First-principles data

According to r2SCAN ΔSCF on r2SCAN+rVV10 geometries, a C atom (in C6H18N3Zr; bonded to 3 H and N; one of 6 alike) of the adsorbed product of the step O-H* + Zr(NMe2)4 → O-Zr(NMe2)3* + HNMe2 on α-cristobalite SiO2(101) slab with single (Q3) silanols at a coverage of 4.9 nm⁻² (coverage = 0.61/nm2) (remark: not checked against measurements; the product may have lower forms) has a C 1s CLS (reference: C coordinated to 3 H and 1 N in a free Zr(NMe2)4 molecule) of -0.32 eV, an initial-state contribution to the C 1s core-level shift relative to C bonded to 3 H and N in gas-phase Zr(NMe2)4 of 0.34 eV and a final-state (screening) part of the C 1s shift (relative to C bonded to 3 H and N in gaseous Zr(NMe2)4) of -0.66 eV.